Calculated properties

Compound	Space group	Case	Theory	Remark	Result
Si(001)-(2×1) surface terminated with hydrogen except at the reaction site	-	band of the bend of GeH bonded to Ge and two Si (4 modes per cell) at the reacting site after the step Cl* + H* → HCl(g) (with one atom from each of two neighbouring top atoms that aren't dimerised (GeH-Cl and GeH-H); each site atom also has an outer H), lateral cell size 2.4 nm²	r2SCAN+rVV10	not checked against measurements; the product may have lower forms	surface-normal component of the infrared intensity per cell 0.2 km/mol
BN	F4̄3m	defect pair of Si incorporated on the B sublattice and Si incorporated on the B sublattice, energetically preferred configuration in each charge state	HSE06	not checked against measurements	change in defect formation energy at -1.5% volumetric strain under hydrostatic deformation, charge state 0 553 meV; change in defect formation energy at +1.5% volumetric strain under hydrostatic deformation, charge state 0 -538 meV; strain-induced change in formation energy of the defect in charge state 0, most favourable orientation, (001) biaxial strain of -2% 1046 meV; strain-induced change in formation energy of the defect in charge state 0, most favourable orientation, (001) biaxial strain of +2% -1166 meV; formation energy at -1% strain under [110] uniaxial stress relative to the unstrained crystal, charge state 0, energetically most favourable orientation 198 meV; formation energy at +1% strain under [110] uniaxial stress relative to the unstrained crystal, charge state 0, energetically most favourable orientation -323 meV
Al₂O₃/SiO₂ on a (001)-oriented silicon substrate	-	Si dangling bond (backed by three Si) (charge 0; spin moment 1 μB; 0.5 Å into the Si from the Si/SiO2 interface at the channel's upper face; nearest its centre are Si at 0.0 Å, Si at 2.4 Å and Si at 2.4 Å) in a stack	PBEsol on HSE06 geometries	atoms' shifts narrowly missed their lab check; one small model of the interface	initial-state contribution to the defect-induced Si 2p binding-energy shift of an atom 0.0 Å from the defect's center 0.18 eV; defect-induced initial-state Si 2p binding-energy shift averaged over 3 atoms 2.4 Å from the defect center 0.03 eV; initial-state contribution to the defect-induced Si 2p binding-energy shift of an atom 3.4 Å from the defect's center 0.04 eV; initial-state contribution to the defect-induced Si 2p binding-energy shift of an atom 3.5 Å from the defect's center 0.03 eV; initial-state contribution to the defect-induced O 1s binding-energy shift of an atom 3.6 Å from the defect's center 0.00 eV; initial-state contribution to the defect-induced Si 2p binding-energy shift of an atom 3.7 Å from the defect's center 0.01 eV
single Al_N substitution in the top atomic plane of the N-terminated (101̄1) surface of ε-TaN	-	aluminum relaxes away from the ideal site	rev-vdW-DF2	metastable, as the impurity lies lower away from the site	distance between Al and the closest Ta atom 2.84 angstrom
CH₄_ad → CH₃_ad + H_ad on the (010) facet of ScSi terminated by both Sc and Si (axis lengths c < a < b)	-	-	r2SCAN+rVV10//rev-vdW-DF2	the same calculation in rev-vdW-DF2 missed its lab check	energy barrier for the surface reaction from the adsorbed initial state 1.28 eV; Ea,app (from the gas-phase reactant) 0.98 eV
TS of the ligand exchange Al(CH₃)₂Cl(g) + BCl₃(g) → Al(CH₃)Cl₂(g) + BCl₂CH₃(g)	-	along the singlet reaction coordinate	ωB97X-D3(BJ)	-	magnitude of the imaginary wavenumber 300 1/cm; q_Hirshfeld (first reactant fragment) -0.13 e
gaseous GaH2(NMe3)	-	name: dihydrido(trimethylamine)gallium	G0W0@ωB97X-D3(BJ)//ωB97X-D3(BJ)	not checked against measurements	EB of occupied level 13 (numbered from the HOMO, degenerate levels grouped) 23.9 eV; EB of occupied level 14 (numbered from the HOMO, degenerate levels grouped) 23.9 eV; EB of occupied level 15 (numbered from the HOMO, degenerate levels grouped) 23.9 eV; EB of occupied level 16 (numbered from the HOMO, degenerate levels grouped) 24.7 eV; EB of occupied level 17 (numbered from the HOMO, degenerate levels grouped) 24.7 eV; EB of occupied level 18 (numbered from the HOMO, degenerate levels grouped) 29.8 eV
zinc-blende GaAs	-	defect pair of S incorporated on the As sublattice and the Ga vacancy, charge 0, spin 1, about Cs symmetry, nucleus: S with 3 Ga at 2.37 Å, part of the defect, 4.01 Å from the atom with the most spin	DD-PBE0 on HSE06 geometries	the ground state is unsure; the isotropic part lacks core polarization	isotropic hyperfine parameter a for ³³S -0.32 MHz; ³³S axial hyperfine coupling constant b (where A∥ = a + 2b) -0.27 MHz
monoclinic ZrO2	P21/c	N on O's site next to Sc on Zr's site, charge +1, spin 1/2, on the O site with 3 Zr at a mean 2.09 Å, about C1 symmetry	DD-PBE0 on HSE06 geometries	-	integrated spin density summed over all N sites 0.78 electrons; integrated spin density summed over all O sites 0.21 electrons; integrated spin density summed over all Sc sites 0.00 electrons; integrated spin density summed over all Zr sites 0.02 electrons
ZrSiO₄ with an amorphous structure	-	reaction Zr-O + NH3 → Zr-NH2 + H-O of one molecule with one Zr-O bond, single representative site, r(Zr–O) = 2.19 Å, 7 O on the attacked Zr, 1 Si + 2 Zr on the leaving O, angles to the bond 102°/105°	PBE0-D3(BJ) on r2SCAN+rVV10 geometries	a learned potential made the glass	calculated Eg (Γ point, unreacted cell without the molecule) 6.17 eV; calculated Eg(Γ) of the cell in the reactant complex 6.02 eV; calculated Γ-point band gap of the product supercell 5.92 eV
ZrN	Fm3̄m	vacancy-mediated migration of Rh, on the Zr sublattice, in a pair with one Zr vacancy	optB86b-vdW on r2SCAN geometries	not checked against measurements; activation energies built on it missed their lab check	activation energy for migration in three dimensions 2.57 eV; highest saddle-point energy for solute jumps, relative to the most stable solute–vacancy pair 2.57 eV
ZnInGaO4	R3m	Ce on In's site, ordered model, charge +1	HSE06	its small supercell probably lowers the symmetry	smallest eigenvalue of the on-site force-constant matrix of Ce 11.9 eV/Å²; on-site force constant of Ce along the intermediate principal axis 22.4 eV/Å²; on-site force constant of Ce along the stiffest direction 22.5 eV/Å²